Simulation summary

| Compound | Space group | System | Method | Remark | Result |
|---|---|---|---|---|---|
| PtTeSe | C2/m | - | r2SCAN+rVV10 | - | exfoliation energy 24.0 meV/Å² |
| Li3TcO5 | P-1 | - | r2SCAN+rVV10 | - | volume 9 Å³ per atom |
| ordered In₀.₂₅Ga₀.₇₅N | P6₃mc | gap: G0W0, wavelength: 589, thickness: 500 | r2SCAN with spin-orbit coupling, by independent particles and with the shift to G0W0's gap, at 589 nm | - | refractive index at 589 nm, if that lies below the direct gap with spin-orbit coupling 2.43; birefringence at 589 nm, if that lies below the direct gap with spin-orbit coupling 0.016 |
| Li2MgIr | F-43m | - | DFT (r2SCAN) | - | density 6.55 g/cm³; cohesive energy 3.14 eV/atom; states at Fermi level 0.32 per eV per atom |
| Cu₄TiTe₄ | P4̄3m | - | hybrid DFT (HSE06) | - | calculated band gap 1.7 eV |
| MoS2, doped with 10^19.8 cm⁻³ Nb, grown at 1100 °C with anion share 0.95 | - | - | r2SCAN | - | log10 of the holes per cm³ 19.80; acceptor level 0.0980 eV; log10 of the solubility per cm³ 20.81; supersaturation -0.640 eV |
| Dy₂Pd₂Cd | P4/mbm | point defect Hᵢ | DFT (r2SCAN) | 4f moments left out | binding energy of one added H atom 0.17 eV; volume that one added H atom takes up 3.1 Å³; change of the cell's net moment with one H atom added 0.00 μB |
| Eu2NF2 | P-3m1 | - | DFT (r2SCAN) | - | volume 16 Å³ per atom |
| Pb₃TiO₆ | R3 | - | r2SCAN+rVV10 | - | formation energy -1.8 eV per atom |
| Ra₂PdAu(1 1 0) slab | Fm3̄m | - | DFT (r2SCAN) | - | work function 2.1 eV |
| Ac₂O₂(SO₄) | C2/c | - | DFT (r2SCAN) | - | volume 15 Å³ per atom |
| NaYS2 | R-3m | P on S's site | the study of a defect (r2SCAN+rVV10, against HSE06's band edges) | - | defect's formation energy in mid-gap, under the growth that favours it 1.24 eV; peak energy of the acceptor's emission 1.45 eV; defect's classical barrier to capture 1.07 eV |